- MgTe (Fm-3m), +4.5% biaxial strain in the (111) plane, other dimensions held: PBEsol elastic strain energy 35.30 meV per atom, mean biaxial stress (tension positive) 4.444 GPa
- monoclinic SnLi₂GeSe₃S (Cm), +0.8% biaxial strain parallel to (100): SevenNet-0 (machine-learned potential) elastic strain energy 0.439 meV per atom, mean biaxial stress (tension positive) 0.365 GPa
- NaICl2 (C2/c), +1% biaxial strain in the (001) plane: r2SCAN elastic strain energy 0.376 meV per atom, mean biaxial stress (tension positive) 0.192 GPa
- hexagonal InScS₂ (P6₃/mmc), -4.5% biaxial strain parallel to (0001): PET-OMAD-S (machine-learned potential) elastic strain energy 29.76 meV per atom, mean biaxial stress (tension positive) -5.329 GPa
- hexagonal HfTe₂ (hafnium ditelluride) (P6₃mc), +2% biaxial strain parallel to (0001): r2SCAN+rVV10 elastic strain energy 6.157 meV per atom, mean biaxial stress (tension positive) 1.641 GPa
- cubic Ca₃PBr₃ (Pm3̄m), -1% uniaxial deformation along [001]: PBEsol elastic strain energy 0.906 meV per atom, uniaxial stress (tension positive) -0.981 GPa
- ScIn2N3 (P-3m1), -0.75% biaxial strain in the (0001) plane: SevenNet-0 (machine-learned potential) elastic strain energy 1.478 meV per atom, mean biaxial stress (tension positive) -2.529 GPa
- rhombohedral Al₂PSb (R3m), +1.5% uniaxial deformation along [0001]: optB88-vdW elastic strain energy 2.027 meV per atom, uniaxial stress (tension positive) 1.732 GPa